Calculations on layered perovskite Sr₂RuO₄ in I4/mmm (under biaxial strain of -3% in the (001) plane) with CHGNet 0.3.0 (machine-learned potential) yield an elastic strain energy of 19.86 meV per atom and an average in-plane stress (tensile positive) of -9.022 GPa.
With PBEsol, we obtain for chalcopyrite CuGaS₂ (under biaxial strain of -1.2% in the (100) plane) an elastic strain energy of 1.807 meV per atom and an average in-plane stress (tensile positive) of -1.246 GPa.